First-principles data

DFT-PBEsol gives a (1 1 0)-oriented surface of manganese(II) pyrovanadate [C2/m] (15.0 Å thick) a surface energy of 0.63 J/m².
HSE06@PBE predicts that a (1 0 0)-oriented surface of hafnium(IV) oxide [P42/nmc] (5.4 Å thick) has an ionization potential of 6.02 eV.